Computed values

Task: estimate the r2SCAN result for MgZnO2 (Pmc21) with Mo on 3.12% of the Zn sites (6.6×10²⁰ cm⁻³) (ordered alloy, periodic array of neutral dopants, at the undoped r2SCAN lattice, site symmetry 1, no spin-orbit coupling) (remark: not checked against measurements; another form is close in energy, and other methods may prefer it).
Answer: band centre of the minority-spin Mo d states in the conduction band above the VBM 4.71 eV, bottom of the Mo d level in the conduction band in the minority-spin channel, referenced to the valence band maximum 4.25 eV, E_top(Mo d, minority spin, in CB) − E_VBM 6.17 eV, occupied fraction of the Mo d-derived minority-spin level inside the conduction band 0.0 % and fraction of the minority-spin Mo d conduction-band state localized on Mo 62 %